Nb3W2S10 in P-3m1, no. 164 | r2SCAN | bulk modulus 40 GPa
Cs2SnBrCl5 in I4mm, no. 107 | r2SCAN | bulk modulus 12 GPa